Computed values

Formula  Space group  System  Method  Remark  Result
Y3Pt2Ni  #11  Sr dopant on an Y site (Sr_Y) (next to 1 Ni and 6 Pt), 1/12 substitution  HSE06  -  DOS within ~0.4 eV of EF 0.505 states/eV per atom
wurtzite zinc oxide  -  Au dopant on a Zn site (Au_Zn), 1/18 substitution  LDA  -  total spin moment ms of the cell 0.927 μB; largest atomic spin magnetic moment 0.296 μB
Rh2Al5  #194  Mg dopant on a Rh site (Mg_Rh) (12-fold site), 1/8 substitution  PBEsol  -  energy of substitution 3.9 eV
Ga2Al2NP3  P3m1  (11-20) surface, 9.2 Å film  PBEsol  -  mean nearest-neighbour distance 2.156 angstrom; slab thickness between the outermost nuclei 8.146 angstrom; min. internuclear distance 1.825 angstrom
Ca2PF  Pmmn  (010) surface, 10.6 Å film  optB88-vdW  -  ionization potential (IP) 1.8 eV
Sc7SnO12  #5  long dopant–dopant distance  LDA  doubtful  calculated largest Eg near the Fermi energy 1.928 eV
CaZnIn4  #63  -  r2SCAN  -  average volume per atom 25 Å³/atom
V3Mo4  R-3  W substituting for Mo (next to 2 Mo and 6 V), 1 in 16  LDA (VWN)  -  DOS within ~0.4 eV of EF 0.745 states/eV per atom
Ca2RhN2 (001) surface  #139  film thickness 6.1 Å  HSE06  -  calculated band gap Eg 0.0 eV
CrGa2AlO6  #146  neutral Ga vacancy (V_Ga) (site 1 of 2), supercell of 40 atoms  PBEsol  -  total spin moment ms of the cell 9 μB; largest atomic spin magnetic moment 2.369 μB
TiTaMoIr  -  thin film exposing the (110) face, thickness t ≈ 9 Å  HSE06  -  DOS within ~0.2 eV of EF 0.471 states/eV per atom
r-TiAl2 (001) surface  -  film thickness 12.1 Å  PET-MAD-S 1.6 (machine-learned potential)  -  surface energy 1.7 J/m²